{"formula": "Sn₅Ge₄Si₇", "sg": "Pm", "case": "Al_Ge (site 2 of 4), doped with 12.5% aluminum", "xc": "DFT-r2SCAN", "a-axis length [Å]": 7.171, "lattice parameter b [Å]": 4.067, "cell parameter along the c axis [Å]": 13.75, "avg. dopant–NN distance (4 neighbors) [Å]": 2.507, "volumetric strain based on volume per atom [%]": -0.026}
{"formula": "Hf₂PdP₂", "sg": "P6₃/mmc", "xc": "DFT-r2SCAN", "a-axis length [Å]": 3.908, "cell parameter along the c axis [Å]": 12.80, "theoretical density [g/cm3]": 10.30, "average nearest-neighbor distance [Å]": 2.473, "smallest interatomic separation [Å]": 2.257}
{"formula": "Rb₂PtBr₂I₄", "sg": "I4/mmm", "xc": "DFT-r2SCAN", "a-axis length [Å]": 7.938, "cell parameter along the c axis [Å]": 10.94}
{"formula": "WTi2VO8", "sg": "Cmmm", "xc": "DFT-r2SCAN", "remark": "not the ground state", "a-axis length [Å]": 6.523, "lattice parameter b [Å]": 6.603, "cell parameter along the c axis [Å]": 5.939, "theoretical density [g/cm3]": 5.953, "average nearest-neighbor distance [Å]": 1.930, "smallest interatomic separation [Å]": 1.911}
{"formula": "Ag2HgSnS2Se2", "sg": "C2", "case": "Br substituting for S, 1 in 8", "xc": "DFT-r2SCAN", "a-axis length [Å]": 13.61, "lattice parameter b [Å]": 5.910, "cell parameter along the c axis [Å]": 5.932, "avg. dopant–NN distance (4 neighbors) [Å]": 2.915, "volumetric strain based on volume per atom [%]": 2.030}
{"formula": "Y₃Se₂S₂", "sg": "C2/m", "xc": "DFT-r2SCAN", "a-axis length [Å]": 13.04, "lattice parameter b [Å]": 3.961, "cell parameter along the c axis [Å]": 7.015, "theoretical density [g/cm3]": 4.544, "average nearest-neighbor distance [Å]": 2.785, "cell angle beta (conventional cell) [°]": 99.75}
{"formula": "Ba2Zr6O13", "sg": "C2/m", "xc": "DFT-r2SCAN", "a-axis length [Å]": 15.77, "lattice parameter b [Å]": 4.173, "cell parameter along the c axis [Å]": 9.808}
{"formula": "SrCo₄Ge₆", "sg": "I4̄2m", "xc": "DFT-r2SCAN", "a-axis length [Å]": 6.317, "cell parameter along the c axis [Å]": 8.528, "theoretical density [g/cm3]": 7.409, "average nearest-neighbor distance [Å]": 2.394, "smallest interatomic separation [Å]": 2.290}
{"formula": "Ga₇P₃As₂Sb₂", "sg": "Cm", "xc": "DFT-r2SCAN", "a-axis length [Å]": 6.991, "lattice parameter b [Å]": 4.039, "cell parameter along the c axis [Å]": 23.24}
{"formula": "Cd₄Zn₃S₇", "sg": "Imm2", "case": "Se_S (site 1 of 7), doped with 14.3% selenium", "xc": "DFT-HSE06", "a-axis length [Å]": 4.024, "lattice parameter b [Å]": 4.037, "cell parameter along the c axis [Å]": 40.43, "avg. dopant–NN distance (4 neighbors) [Å]": 2.544, "volumetric strain based on volume per atom [%]": 2.021}
{"formula": "Cd₃ZnS₂Se₂", "sg": "Cmm2", "xc": "DFT-r2SCAN", "a-axis length [Å]": 8.290, "lattice parameter b [Å]": 8.352, "cell parameter along the c axis [Å]": 5.880}
{"formula": "Fe₅Al", "sg": "P4/mmm", "case": "Si_Al, sublattice concentration 1/4", "xc": "DFT-PBEsol", "a-axis length [Å]": 2.803, "cell parameter along the c axis [Å]": 8.358, "avg. dopant–NN distance (14 neighbors) [Å]": 2.589, "volumetric strain based on volume per atom [%]": -1.186}
{"formula": "Hf5BN4", "sg": "I4/m", "case": "Se substituting for N, 1 in 12", "xc": "DFT-r2SCAN", "a-axis length [Å]": 7.376, "cell parameter along the c axis [Å]": 4.627, "avg. dopant–NN distance (6 neighbors) [Å]": 2.542, "volumetric strain based on volume per atom [%]": 4.556}
{"formula": "Zr₂TiGe₂", "sg": "P4/mbm", "xc": "DFT-r2SCAN", "a-axis length [Å]": 6.967, "cell parameter along the c axis [Å]": 3.803, "theoretical density [g/cm3]": 6.759, "average nearest-neighbor distance [Å]": 2.672, "smallest interatomic separation [Å]": 2.602}
{"formula": "L12 Pd₃Sn", "sg": "Pm3̄m", "case": "Y_Sn, sublattice concentration 1/8", "xc": "DFT-r2SCAN", "a-axis length [Å]": 4.015, "avg. dopant–NN distance (12 neighbors) [Å]": 2.876, "volumetric strain based on volume per atom [%]": 0.918}
{"formula": "Ge₆C", "sg": "R3m", "xc": "DFT-r2SCAN", "a-axis length [Å]": 3.818, "cell parameter along the c axis [Å]": 65.70}